## HF on hydroxyl-covered monoclinic HfO₂ (1̄11) with μ1-OH, bridging OH and H₂O densities of 2.3, 2.3 and 2.3 nm⁻², respectively, coverage 0.76 per nm², reacted: split into F (on Hf) and H (on O), 1 F-H bond opened
RPBE-D3//r²SCAN+rVV10 results
remark: not checked against measurements; other products may be lower
reactive adsorption energy from the gas (negative if exothermic): -1.40 eV

## reaction Ti(CH3CH(CH3)O)4(g) + 3 Al(CH3)3(g) → Al3Ti(s) + 4 CH3C(CH3)O(g) + 3 CH3CCH(g) + 19/2 H2(g)
optB88-vdW//rev-vdW-DF2 results
remark: this method missed its lab check, putting depositions too far uphill
ΔE_elec of reaction: 14.67 eV
thermodynamic driving force as ΔG of reaction at 200 °C, each gas at 1 bar: 5.34 eV
thermodynamic driving force as ΔG of reaction at 300 °C, each gas at 1 bar: 3.80 eV
thermodynamic driving force as ΔG of reaction at 400 °C, each gas at 1 bar: 2.25 eV